[binary-encounter-Bethe (BEB) theory on G0W0 levels//ωB97X-D3(BJ)] gaseous HNEt2, name: diethylamine (remark: not checked against measurements): incident electron energy at maximum ionization cross section = 74 eV
[binary-encounter-Bethe (BEB) theory on G0W0 levels//ωB97X-D3(BJ)] gaseous CF2CFCF2, name: pentafluoroallyl radical (remark: not checked against measurements): incident electron energy at maximum ionization cross section = 110 eV
[binary-encounter-Bethe (BEB) theory on G0W0 levels//ωB97X-D3(BJ)] gaseous Zn(allyl)Cl, name: (allyl)chlorozinc (remark: not checked against measurements): incident electron energy at maximum ionization cross section = 76 eV
[binary-encounter-Bethe (BEB) theory on G0W0 levels//ωB97X-D3(BJ)] gaseous InMe(NH3), name: ammine(methyl)indium (remark: not checked against measurements): incident electron energy at maximum ionization cross section = 68 eV
[binary-encounter-Bethe (BEB) theory on G0W0 levels//ωB97X-D3(BJ)] gaseous SeH(vinyl), name: hydrido(vinyl)selenium (remark: not checked against measurements): incident electron energy at maximum ionization cross section = 64 eV
[binary-encounter-Bethe (BEB) theory on G0W0 levels//ωB97X-D3(BJ)] gaseous AsH(NH2), name: amidohydridoarsenic (remark: not checked against measurements): incident electron energy at maximum ionization cross section = 63 eV
[binary-encounter-Bethe (BEB) theory on G0W0 levels//ωB97X-D3(BJ)] gaseous SiOF2, name: difluorooxosilicon (remark: not checked against measurements): incident electron energy at maximum ionization cross section = 102 eV
[binary-encounter-Bethe (BEB) theory on G0W0 levels//ωB97X-D3(BJ)] gaseous SeH(SMe), name: hydrido(methanethiolato)selenium (remark: not checked against measurements): incident electron energy at maximum ionization cross section = 61 eV
[binary-encounter-Bethe (BEB) theory on G0W0 levels//ωB97X-D3(BJ)] gaseous SiFCl2I, name: dichlorofluoroiodosilane (remark: not checked against measurements): incident electron energy at maximum ionization cross section = 69 eV
[binary-encounter-Bethe (BEB) theory on G0W0 levels//ωB97X-D3(BJ)] gaseous InH2Ph, name: dihydrido(phenyl)indium (remark: not checked against measurements): incident electron energy at maximum ionization cross section = 71 eV
[binary-encounter-Bethe (BEB) theory on G0W0 levels//ωB97X-D3(BJ)] gaseous GaH2(NEtMe), name: (ethylmethylamido)dihydridogallium (remark: not checked against measurements): incident electron energy at maximum ionization cross section = 74 eV
[binary-encounter-Bethe (BEB) theory on G0W0 levels//ωB97X-D3(BJ)] gaseous ZnCl, name: zinc monochloride (remark: not checked against measurements): incident electron energy at maximum ionization cross section = 71 eV
[binary-encounter-Bethe (BEB) theory on G0W0 levels//ωB97X-D3(BJ)] gaseous SnCl4(SMe2), name: tetrachloro(dimethyl sulfide)tin (remark: not checked against measurements): incident electron energy at maximum ionization cross section = 67 eV
[binary-encounter-Bethe (BEB) theory on G0W0 levels//ωB97X-D3(BJ)] gaseous SbH2(NCO), name: dihydrido(isocyanato)antimony (remark: not checked against measurements): incident electron energy at maximum ionization cross section = 74 eV
[binary-encounter-Bethe (BEB) theory on G0W0 levels//ωB97X-D3(BJ)] gaseous Al(SH)2, name: bis(sulfanyl)aluminium (remark: not checked against measurements): incident electron energy at maximum ionization cross section = 56 eV